Simulation summary

MgSeO₄ (space group Cmcm) | GGA-PBE | calculated direct band gap: 2.994 eV